Calculated properties

At the r²SCAN level, monoclinic C1 O1 W1 in C2/m shows an average nearest-neighbor distance at the 15-coordinate O site of 2.535 Å.